Crystal; Space group; System; Theory; Remark; Result
gaseous RuBr2(CO)2⁺; -; doublet, cation of: dibromodicarbonylruthenium; r²SCAN-D4//ωB97X-D3(BJ); a ground state's spin is unsure; electronic energy of the quartet relative to the doublet 0.32 eV
TiSi2; Fddd; fluorine-on-silicon substitution (FSi), lattice parameters ordered a < b < c; LAK + defect scattering theory; not checked against measurements; residual resistivity in the dilute limit (averaged over directions) 27.0 μΩ cm per at.%
aqueous [Co(CH2N5)2(H2O)4]; -; "octahedral, quartet, ligand bound by 2 ring N; ligand, in any protonation state: 5-aminotetrazolate"; ωB97M-V/SMD//B3LYP-D4 with no outer waters; -; "Wiberg bond order from Co to the ligand's ring N 0.23; lowest Wiberg bond order from Co to water 0.12; highest Wiberg bond order from Co to water 0.15"
gaseous SiH2(OSiMe3); -; name: dihydrido(trimethylsiloxo)silicon; ωB97M-V without VV10//ωB97X-D3(BJ); -; dipole moment 1.27 D
ZnGaInO4; P2/m; tin–vacancy complex (SnIn–VIn), Ga and Zn ordered in rows, charge -1, spin 1/2, on the In site with 6 O at a mean 2.19 Å and the In site with 6 O at a mean 2.19 Å, about C1 symmetry, nucleus: In with 6 O at 2.13 to 2.22 Å, 5.06 Å from the atom with the most spin; HSE06 hybrid DFT; the isotropic part lacks core polarization; "principal ¹¹⁵In hyperfine value (smallest in size) -5.59 MHz; principal ¹¹⁵In hyperfine value (middle in size) -6.26 MHz; principal ¹¹⁵In hyperfine value (largest in size) -6.44 MHz"
non-crystalline In–Ga–Zn oxide with [In]:[Ga]:[Zn] = 3:1:1; -; "O atom (bonded to 1 In, 1 Ga and 1 Zn; 2.86 Å from the defect) at an O vacancy holding one H (charge -1; as H on metal; the missing O was bonded to 3 In; nearest metals In at 1.8 Å, In at 2.0 Å, In at 2.5 Å, Zn at 2.6 Å and In at 3.6 Å)"; r2SCAN meta-GGA; "not checked against measurements; a learned potential made the glass; metals trap two of the electrons, and in HSE06 such forms are almost never as stable as charge +1; without the cell's charged background, about 0.2 eV higher per unit of positive charge; with the core hole its sign may differ"; "initial-state O 1s binding-energy shift (relative to its element's mean in the defect-free film) -0.91 eV; initial-state O 1s binding-energy shift (relative to the same atom without the defect) -0.12 eV"
organosilicate glass (SiCOH) with two methyl groups to three Si (modelled as Si27C18O45H54); -; reaction Si-O + HF → Si-F + H-O of one molecule with one Si-O bond, at one 1.64 Å bond picked for a low product, with the attacked Si bonded to 3 O and 1 C, and the leaving O to 2 Si at an angle of 134° to the bond, with the molecule beside it, before it reacts; r²SCAN+rVV10; the glass is a bond-switching model; "Bader charge of the attacked Si 3.15 e; Bader charge of the leaving O -1.63 e; Bader charge of the molecule's F -0.79 e; Bader charge of the transferred H 0.74 e"
reactant complex of the gas-phase reaction Ru(C2H5)Cp(CO)2 + Si(O)(OSiH3)3 → Ru(C2H4)Cp(CO)2 + Si(OH)(OSiH3)3; -; "doublet; second reactant: a molecular model of a non-bridging oxygen, which is an Si-O radical; surface modeled: silica"; PBE0-D3(BJ)//ωB97X-D3(BJ); not checked against measurements; enthalpy at 298 K relative to the separated reactants -96.7 kJ/mol
C2H4* on Ru(0001); -; -; optB88-vdW//rev-vdW-DF2; the same calculation in rev-vdW-DF2 missed its lab check on binding energies; "harmonic free energy of adsorption at 10 Pa (200 °C) -0.09 eV; harmonic free energy of adsorption at 10 Pa (300 °C) 0.17 eV; harmonic free energy of adsorption at 10 Pa (400 °C) 0.42 eV"
perovskite modification of SrHfO3; -; (110) epilayer, -2% equibiaxial strain, Pnma, pseudocubic axes chosen so that a ≤ b; PBEsol on r²SCAN+rVV10 geometries; this method missed its lab check; "optical permittivity along a 4.45; optical permittivity along b 4.45; optical permittivity along c 4.42"
4H-SiC; P6_3mc; hydrogen–oxygen complex (H_i–O_i), 4H polytype, charge +1, Cs symmetry, local vibrational mode: the 7th highest of 7, in a phonon gap; r2SCAN meta-GGA; -; "share of the mode's kinetic energy (on the defect's O) 0.22; share of the mode's kinetic energy (on a C 1.09 Å from the defect's H) 0.15; share of the mode's kinetic energy (on a nearby Si, the higher in share of 2 such) 0.11; share of the mode's kinetic energy (on a nearby Si, the lower in share of 2 such) 0.11; share of the mode's kinetic energy (on a Si 1.75 Å from the defect's O) 0.07; share of the mode's kinetic energy (on a Si 1.74 Å from the defect's O) 0.03"
α-cristobalite SiO2(101) with 4.9 Q3 silanols (single Si-OH) per nm²; -; "reaction O-AlEt2* → O-Al(CH2CH2)* + C2H6 (hydrogen transfer between ligands; following O-H* + AlEt3 → O-AlEt2* + C2H6; the grafted Al is bonded to one O and one OH of the surface), periodic surface cell, 1.63 nm²"; ωB97M-V//r²SCAN+rVV10; "not checked against measurements; a lower path may exist"; "activation barrier 3.26 eV; reverse barrier (from the adsorbed products) 1.61 eV"
SiO2/Si3N4 interface model 2; -; "Si atom (bonded to 3 N at 1.71 to 1.75 Å and 1 Si at 2.33 Å; 0.0 Å from the defect's centre; 5.4 Å into the amorphous Si3N4 from the interface) at a Si dangling bond (backed by three N) (charge -1; 5.4 Å into the amorphous Si3N4 from the interface) in a stack"; PBEsol ΔSCF on HSE06 geometries; "atoms' shifts narrowly missed their lab check; one small model of the interface; the defect has rebonded away from its first site; the frozen core made Si's shifts 12% too large in test molecules; not converged with the cell's size"; "core-level Si 2p binding-energy shift (relative to the mean line inside the amorphous Si3N4 without the defect) -1.08 eV; initial-state part of the Si 2p shift (relative to the mean line inside the amorphous Si3N4 without the defect) -0.95 eV"
amorphous Si3N4 film surface with NH2 and NH site densities of 4.3 and 4.3 nm⁻², respectively; -; "reaction N-H* + Ru(tmm)(CO)3 → N-Ru(CO)3(tmm·H)* (Ru(tmm)(CO)3 = tricarbonyl(trimethylenemethane)ruthenium) at a full inhibitor layer of HCOOH (bound by HCOOH + NH2* → CHO2* + NH3; 4.3 per nm²), simulation cell cross-section 1.16 nm²"; rev-vdW-DF2//r²SCAN+rVV10; "not checked against measurements; from a constrained structure, not a true saddle; its edge-sharing tetrahedra may be unusually reactive; one patch of a glass that a learned potential made; the slab has a lower form; the true top may be higher"; "transition-state energy (relative to the separated reactants) 0.94 eV; activation barrier (from the adsorbed state) 1.48 eV; shift of the transition-state energy by the inhibitor (inhibited less uninhibited surface, each at its best site) 0.56 eV"
reaction PH2(NH2)(g) → PH(NH2)(g) + H(g); -; -; PBE0-D3(BJ)//ωB97X-D3(BJ); "not checked against measurements; a structure keeps a stray imaginary mode"; bond dissociation energy at 0 K 3.04 eV
N at the Cu(111)/β-Si3N4(0001) coincidence interface; -; ground-state interstitial site, one solute per 0.50 nm² of interface, 9:1 surface-cell match, rotation angle 0°, Si3N4 under -0.3% and -0.3% in-plane strain; r2SCAN meta-GGA; "not checked against measurements; an idealized interface, with no sites tried inside the Si3N4"; segregation energy from an interstitial site in bulk Cu (negative if bound) -1.94 eV